Calculated properties

At the LAK on r²SCAN geometries level, an O atom (bonded to 3 In and 1 Ga; to 2 In and 1 Ga without the defect; 2.49 Å from the defect) at interstitial H (charge -1; as H on metal; nearest metals Zn at 1.7 Å, In at 1.9 Å, Ga at 2.4 Å, Zn at 3.2 Å and In at 3.3 Å) in amorphous 3:1:2 indium-gallium-zinc oxide (remark: such values missed their lab check; a learned potential made the glass; usually not the lowest form at this charge) shows a quadrupole coupling C_Q of ¹⁷O of -3.27 MHz.
According to CCSD(T)//ωB97X-D3(BJ), the electron-induced cleavage of a free MgBr(OH) molecule into neutral MgBr, the OH⁺ fragment ion and 2 outgoing electrons (remark: not checked against measurements) has a thermochemical threshold energy at 0 K of 17.63 eV.
At the CCSD(T)//ωB97X-D3(BJ) level, the gas-phase dissociative electron attachment e⁻ + PbH3 → PbH2⁻ + H (remark: not checked against measurements) shows a thermochemical threshold energy at 0 K of 0.28 eV.
At the HSE06-D3(BJ)//r²SCAN+rVV10 level, the etch step (*N)3Si(NH2) + HF(g) → (*N)3SiF + NH3(g) (HF replacing NH2) on a-Si₃N₄ with 4.3 NH₂/nm² and 4.3 NH/nm² (four-coordinate Si site, Si-N = 1.72/1.75/1.77/1.77 Å in the initial state, 1.72 Å bond dissociates, 1.16 nm² periodic cell) (remark: not checked against measurements; one patch of a glass that a learned potential made; one site of one small amorphous model; the surface is metastable, as it has a lower form) shows an adsorption energy before reaction (negative if bound) of -0.94 eV.